First-principles data

DFT (PBEsol) run on Sr2ZrPbO6 (Fm-3m) finished: volumetric mass density = 6.541 g/cc, average nearest-neighbor distance = 2.234 Å, a = 8.332 Å, average distance from the Sr site to its 12 nearest neighbors = 2.946 Å
DFT (PBEsol) run on CsNbO3 (Amm2) (remark: doubtful: it relaxed to a cell whose proportions differ from the given one's by over 8%) finished: mh* (harmonic average over directions) = 2.325 m_0
SevenNet-l3i5+D3(BJ) (machine-learned potential) run on Ba2Zr2Ti3O12 (R-3), +3% [11-20] uniaxial strain finished: strain energy = 6.247 meV atom⁻¹, uniaxial stress (tension positive) = 5.154 GPa
DFT (PBEsol) run on GeSi2O6 (C222), (001) biaxial strain, ε = -0.8% finished: atomic volume = 14.5 Å³/atom
DFT (r2SCAN) run on Rb2TeCl3I3 (R3m) finished: mh* (harmonic average over directions) = 1.491 m_0
PBE0 run on CuPt-type InGaAs2, (0001) biaxial strain, ε = +1.2% (remark: doubtful: the run may have ended in a false, metastable or unconverged electronic or spin state) finished: calculated lowest direct bandgap = 1.035 eV; vs observed: Ga0.5In0.5As (alloy, F-43m): band gap 0.72 eV (polycrystal, 300 K, direct, n = 5e16 to 2.5e18 cm-3, photoconductivity)
DFT (LDA) run on Si3H (P-3m1) finished: atomic volume = 17.2 Å³/atom
DFT (PBE) run on BaRhAgAs2 (I-4m2), (001) biaxial strain, ε = -1.5% (remark: doubtful) finished: perpendicular strain ε⊥ along the (001) normal = 2.807 %
rev-vdW-DF2 run on Sc2Ge2Te5 (P-3m1) finished: mh* (harmonic average over directions) = 0.647 m_0
DFT (PBEsol) run on HfZr2Ti2N5 (Immm), -1% biaxial strain in the (001) plane finished: a = 3.089 Å, unit-cell parameter b = 4.381 Å, length of lattice vector c = 15.75 Å, volumetric mass density = 8.206 g/cc, average nearest-neighbor distance = 2.174 Å, minimum distance from Hf to its nearest neighbors = 2.181 Å
DFT (PBE) run on Ga4Sb3Bi (P-4m2) finished: formation enthalpy = -0.13 eV/atom
DFT (PBE) run on YSc2N3 (P-3m1) (remark: doubtful) finished: C44 = 134.9 GPa, Poisson's ratio (Hill) = 0.198, vL (polycrystal) = 8.663 km s⁻¹, transverse acoustic velocity vT in polycrystalline form = 5.314 km s⁻¹, θD from elastic constants = 750.8 K